Calculated properties

Q: What does rVV10 give for tetragonal AuSnBi in I4mm, No. 107?
A: The density of states within about 0.2 eV of the Fermi energy is 0.391 states/eV per atom and the average Fermi velocity is 8.741 10⁵ m/s.

Q: What does GGA-PBEsol give for ZnSnCl6 in P-3?
A: The mean atomic volume is 24.6 Å^3/atom.

Task: estimate the HSE06 result for tetragonal WCr<sub>2</sub>PtC in P4/mmm, No. 123 (ε<sub>biax</sub> = -0.5% in the (001) plane).
Answer: calculated band gap 0.00 eV

Q: What does PET-OMat-S (machine-learned potential) give for rhombohedral CaCu<sub>4</sub>In<sub>2</sub>Sn in R-3m, No. 166?
A: The bulk modulus B<sub>0</sub> is 54 GPa.